{"compound": "tetragonal UNi2Si2", "space_group": "I4/mmm", "method": "HISS", "net magnetization [Bohr magnetons per atom]": 0.00}